Formula & System & Theory & Remark & Integrated IR absorption intensity per cell, polarised along the surface normal [km/mol] \\
\hline
otherwise bare Si(001)-2×1 & band of the Si-H stretch of SiH bonded to Ge and two Si (one mode per cell) at the reacting site after the step SiH2* → SiH* + H* (bridging neighbouring atoms of two dimers in one row (Si and Ge)), simulation cell of 2.4 nm² & rev-vdW-DF2 & not checked against measurements; the product may have lower forms & 2.3 \\
hydroxylated α-cristobalite SiO2(101) (single silanols, 4.9 OH/nm²) & band of the rock of CH3 bonded to O (4 modes per cell) at the reacting site after the step O-H* + SiPh(OMe)3 → O-SiPh(OMe)2* + MeOH, simulation cell of 1.6 nm² & DFT (PBEsol) & not checked against measurements; the product may have lower forms & 34 \\
β-Si3N4(0001) with 6.0 NH2/nm² and 6.0 NH/nm² & band of the twist of CH2 bonded to two C (one mode per cell) at the reacting site after the step N-H* + Si(nPr)Cl3 → N-Si(nPr)Cl2* + HCl, simulation cell of 1.5 nm² & rev-vdW-DF2 & not checked against measurements; the product may have lower forms & 3.1 \\